Crystal; Case; Method; Average length of bonds to Ta [Å]
monoclinic (P21/c) HfO2 with Al on 6.25% of the cation sites and Ta on 6.25% of the cation sites; clamped to the polar phase's (001) plane at -2% biaxial strain, in its own lowest orientation, one quasi-random Hf28Al2Ta2O64 cell; r²SCAN+rVV10; 2.026